Simulation summary

Within r²SCAN, hexagonal NaLuO$_2$ in P6$_3$/mmc is found to have a lattice parameter along the a axis of 3.307 Å, a unit-cell edge length c of 11.18 Å, a ρ of 7.216 g cm⁻³, a ⟨d$_{NN}$⟩ of 2.304 Å, a min. Lu–1NN distance of 2.235 Å and a first-shell Lu bond distance (max.) of 2.235 Å. cubic SrInO$_3$ in Pm$\bar{3}$m was studied in r²SCAN, where its lattice parameter along the a axis equals 4.143 Å, its ρ equals 5.848 g cm⁻³, its ⟨d$_{NN}$⟩ equals 2.243 Å and its mean nearest-neighbour (NN) distance of strontium for a coordination number of 12 equals 2.930 Å. tetragonal CdZn$_5$Te$_6$ in P$\bar{4}$m2 was studied in r²SCAN, where its lattice parameter along the a axis equals 4.367 Å, its unit-cell edge length c equals 18.63 Å, its ρ equals 5.630 g cm⁻³ and its ⟨d$_{NN}$⟩ equals 2.667 Å. rhombohedral KInC$_2$O$_6$ in R$\bar{3}$ was studied in r²SCAN, where its lattice parameter along the a axis equals 4.962 Å, its unit-cell edge length c equals 18.56 Å, its ρ equals 3.448 g cm⁻³, its ⟨d$_{NN}$⟩ equals 1.515 Å, its min. K–1NN distance equals 2.714 Å and its first-shell K bond distance (max.) equals 2.714 Å. rhombohedral TaS$_2$ in R$\bar{3}$m (-1.6% uniaxial strain along [1-100]) was studied in r2SCAN+D3(BJ), where its lattice parameter along the a axis equals 3.325 Å, its unit-cell edge length c equals 18.17 Å, its ρ equals 6.948 g cm⁻³, its ⟨d$_{NN}$⟩ equals 2.455 Å, its min. S–1NN distance equals 2.455 Å and its first-shell S bond distance (max.) equals 2.463 Å. In the lab, unstrained TaS2 (trigonal) shows a density of 7.1 g/cm³ (powder, pyknometric). Within r²SCAN, Sr3AsBr3 in Pm-3m, #221 is found to have a lattice parameter along the a axis of 6.254 Å, a ρ of 3.920 g cm⁻³ and a ⟨d$_{NN}$⟩ of 3.127 Å. Within r²SCAN, rhombohedral PdPt$_2$Sb$_2$ in R$\bar{3}$m (+2% uniaxial strain along [1-100]) is found to have a lattice parameter along the a axis of 4.076 Å, a unit-cell edge length c of 21.20 Å, a ρ of 12.29 g cm⁻³, a ⟨d$_{NN}$⟩ of 2.655 Å, a min. Pd–1NN distance of 2.782 Å and a first-shell Pd bond distance (max.) of 2.828 Å. Mo2WB6 in R-3m was studied in r²SCAN, where its lattice parameter along the a axis equals 5.270 Å, its unit-cell edge length c equals 9.852 Å, its ρ equals 9.262 g cm⁻³ and its ⟨d$_{NN}$⟩ equals 1.924 Å. Within r²SCAN, chalcopyrite-type ZnGeP$_2$ (+0.5% biaxial strain in the (110) plane) is found to have a lattice parameter along the a axis of 5.454 Å, a unit-cell edge length c of 10.78 Å, a ρ of 4.141 g cm⁻³, a ⟨d$_{NN}$⟩ of 2.343 Å, a min. Zn–1NN distance of 2.363 Å and a first-shell Zn bond distance (max.) of 2.369 Å. Experimentally, unstrained ZnGeP2 (chalcopyrite, I-42d) has a = 5.465, c = 10.708 Å (single crystal) and a density of 4.17 g/cm³. rhombohedral NaScBi$_2$O$_6$ in R3 (-1.5% biaxial strain in the (0001) plane) was studied in r²SCAN, where its lattice parameter along the a axis equals 5.520 Å, its unit-cell edge length c equals 15.74 Å, its ρ equals 6.979 g cm⁻³, its ⟨d$_{NN}$⟩ equals 2.119 Å, its min. Bi–1NN distance equals 2.076 Å and its first-shell Bi bond distance (max.) equals 2.436 Å. Within r²SCAN, tetragonal SrAgSCl in P4/nmm (+2.4% uniaxial strain along [001]) is found to have a lattice parameter along the a axis of 4.408 Å, a unit-cell edge length c of 9.582 Å, a ρ of 4.691 g cm⁻³, a ⟨d$_{NN}$⟩ of 2.806 Å, a min. S–1NN distance of 2.712 Å and a first-shell S bond distance (max.) of 2.712 Å. Within r²SCAN, cubic MgAu$_2$Sn in Fm$\bar{3}$m is found to have a lattice parameter along the a axis of 6.768 Å, a ρ of 11.51 g cm⁻³ and a ⟨d$_{NN}$⟩ of 2.931 Å.